[PBEsol] Co4InS8(001) slab [F-43m], film thickness 4.8 Å: magnetic moment = 0.23 μB/atom
[r2SCAN] Ni2PtF8(001) slab [C2/m], film thickness 12.5 Å (remark: not the ground state): electron affinity = 5.59 eV
[PBEsol] ilmenite NiTiO3 [R-3], Re substituting for Ti, 1 in 8 (remark: not the ground state; doubtful): net spin moment of the cell = 13 μB, largest spin moment on one atom = 1.478 μB
[vdW-DF3-opt2] BaCaGa(101) slab [P4/nmm], film thickness 12.9 Å: work function = 2.63 eV
[HSE06] ordered Hf0.5Zr1.5Au [P4mm]: calculated band gap = 0.00 eV
[r2SCAN+D3(BJ)-ATM] SrV3O7 [Pmmn]: calculated widest gap near the Fermi level = 1.454 eV, calculated gap between filled and empty levels = 1.380 eV
[LDA] MoGe5N8 [Pmma], short dopant–dopant distance (remark: doubtful: the moment doesn't fit the electron count, so bands are partly filled on this k-mesh): net spin moment of the cell = 1.175 μB, largest spin moment on one atom = 0.444 μB
[r2SCAN] CaZnPH(11-20) slab [P63mc], film thickness 6.0 Å: ionization potential = 4.41 eV
[HSE06] Y4AuAsSe2 [P2/m], neutral As-on-Se antisite (site 1 of 2), 32-atom cell: density of states within about 0.4 eV of the Fermi level = 0.456 states/eV per atom
[HSE06] Sr3RuC4(010) slab [C2/m], film thickness 5.6 Å: density of states within about 0.2 eV of the Fermi level = 0.309 states/eV per atom
[PBEsol] MnGaGe [P4/nmm], point defect Cr(Mn), 1/8 substitution: lattice constant a = 3.882 Å, lattice constant c = 5.782 Å, mean distance from the doped site to its 12 nearest neighbours = 2.624 Å, change in volume per atom = 0.777 %
[HSE06] Ti8PbSi3N4 [R-3m]: formation energy = -1.08 eV/atom
[rMS-RPBEl] BaZn2AlSn(100) slab [I4mm], film thickness 11.5 Å: work function = 3.32 eV
[EV93] Zn3Se2Te [P3m1]: calculated widest gap near the Fermi level = 1.158 eV, calculated gap between filled and empty levels = 1.158 eV
[PET-MAD-S 1.6 (machine-learned potential)] ScAgCuIn [F-43m], (110) surface, 6.9 Å film: surface energy = 1.22 J/m2
[r2SCAN+SOC] Nb2CN(11-20) slab [P63/mmc], film thickness 7.8 Å (remark: doubtful: it includes the strain energy of another functional's geometry): surface energy = 2.55 J/m2
[r2SCAN] Ta2W2MoSi10 [Fmm2]: lattice constant a = 4.581 Å, lattice constant b = 7.932 Å, lattice constant c = 22.83 Å
[optB88-vdW] In2Ge2O7 [Fd-3m], S substituting for O (2-fold site), 1 in 28 (remark: doubtful: it includes the strain energy of another functional's geometry): substitution energy = 3.82 eV
[LDA] WSi [P4/nmm]: density of states within about 0.2 eV of the Fermi level = 0.250 states/eV per atom, mean Fermi velocity = 4.664 10⁵ m/s
[HSE06] Ag7Zn2Ga2 [Imm2], (010) surface, 11.7 Å film (remark: doubtful: it includes the strain energy of another functional's geometry): surface energy = 0.79 J/m2
[PET-MAD-S 1.6 (machine-learned potential)] MoRuGe4 [P21/m]: volume = 15.5 Å³/atom
[LDA] NbW3S7Se [P3m1], neutral S interstitial, 36-atom cell (remark: doubtful: the cells may differ in a second way, such as a distortion that only some of them made, so their differences needn't come from the stated change): density of states within about 0.4 eV of the Fermi level = 0.216 states/eV per atom
[HSE06] Ru4Cu3O12 [Im-3], point defect Sn(Ru), x_Sn = 25%: density of states within about 0.4 eV of the Fermi level = 0.168 states/eV per atom
[PBEsol] BaLa2Co [P-3m1]: density of states within about 0.2 eV of the Fermi level = 1.054 states/eV per atom, mean Fermi velocity = 2.555 10⁵ m/s